Calculated properties

| Crystal | Symmetry | Method | Result |
|---|---|---|---|
| ZrNb₅C₅ | P1̄ | r2SCAN | lattice constant a 4.536 Å; lattice parameter b 5.506 Å; lattice constant c 6.345 Å |
| LaVO₄ | I4₁/a | r2SCAN | lattice constant a 5.199 Å; lattice constant c 11.95 Å |